Computed values

DFT (r2SCAN) gives the 12 Zn atoms in indium zinc oxide (amorphous, 5 In per 1 Zn) (defect-free, quenched sample 7) (remark: such values missed their lab check; a learned potential made the glass) a mean absolute ⁶⁷Zn quadrupolar coupling constant C_Q over all sites of 21.2 MHz, a mean absolute ⁶⁷Zn quadrupolar coupling constant C_Q over the 8 sites coordinated by 4 O atoms of 21.7 MHz and a mean absolute ⁶⁷Zn quadrupolar coupling constant C_Q over the 4 sites coordinated by 5 O atoms of 20.3 MHz.
DFT (r2SCAN) gives the 48 Zn atoms in amorphous In-Zn oxide (In:Zn = 1:2) (defect-free, quenched sample 7) (remark: such values missed their lab check; a learned potential made the glass) a mean absolute ⁶⁷Zn quadrupolar coupling constant C_Q over all sites of 21.2 MHz, a mean absolute ⁶⁷Zn quadrupolar coupling constant C_Q over the 36 sites coordinated by 4 O atoms of 20.5 MHz and a mean absolute ⁶⁷Zn quadrupolar coupling constant C_Q over the 10 sites coordinated by 5 O atoms of 17.2 MHz.